First-principles data

crystal & space group & case & theory & electron affinity [eV] \\
\hline
BiSeCl & Pnma & (001)-oriented surface, film thickness 15.6 Å & DFT (PBE) & 4.39 \\